formula, space group, theory, net magnetization [Bohr magnetons per atom]
LaRh2Ge2, I4/mmm, GGA-PBEsol, 0.00
CuInHfO4, R3m, r²SCAN, 0.00